| Crystal | Symmetry | Theory | Lowest zone-center optical phonon frequency (negative if imaginary) [cm-1] |
|---|---|---|---|
| monoclinic Y₃Pt₂Ni | #11 | MACE-MPA-0 (machine-learned potential) | 48.53 |